First-principles data

[RPBE] magnesium oxide [P4₂/mnm]: hole effective mass (harmonic mean over directions) = 2.019 m_e
[r2SCAN] GeSc3SbS7 [P3m1]: hole effective mass (harmonic mean over directions) = 0.628 m_e
[AM05] HfSiC₂ [P6₃mc]: hole effective mass (harmonic mean over directions) = 0.391 m_e
[LDA] SnZnO₂ [P4mm], under an applied pressure of 3 GPa: hole effective mass (harmonic mean over directions) = 0.587 m_e
[PBEsol] Pb2ZrTiO6 [P4/mmm], at 4.5 GPa: hole effective mass (harmonic mean over directions) = 0.422 m_e
[PBEsol] RbCa2AsSe [I-4m2]: hole effective mass (harmonic mean over directions) = 1.210 m_e
[PBEsol] ordered Cd₀.₅Zn₀.₅S [P3m1]: hole effective mass (harmonic mean over directions) = 0.404 m_e
[LDA] AuGaGeSe₄ [I4̄]: hole effective mass (harmonic mean over directions) = 0.149 m_e
[PBEsol] NaCl-type thallium iodide: hole effective mass (harmonic mean over directions) = 0.305 m_e
[LDA] 27R-silicon carbide, uniaxial strain ε = +2% along [11̄00]: hole effective mass (harmonic mean over directions) = 0.592 m_e; vs experiment: unstrained SiC (4H, P63mc): hole mass 1 m_e (density-of-states)
[PBE] LuGa2AlO6 [R3]: hole effective mass (harmonic mean over directions) = 1.988 m_e
[PBE] Li₄ZrS₃O [Cmc2₁]: hole effective mass (harmonic mean over directions) = 1.220 m_e
[PBEsol] La₃ScAl₂O₉ [P4/mmm] (remark: doubtful): hole effective mass (harmonic mean over directions) = 0.771 m_e
[PBEsol] Pb₂AlTaO₆ [P4/mmm] (remark: doubtful: the differences between the cells may be largely numerical noise or rounding): hole effective mass (harmonic mean over directions) = 0.457 m_e
[PBEsol] Ga3ScO6 [Cm] (remark: doubtful): hole effective mass (harmonic mean over directions) = 1.031 m_e
[PBE] BaCaYPO6 [F-43m] (remark: doubtful): hole effective mass (harmonic mean over directions) = 1.401 m_e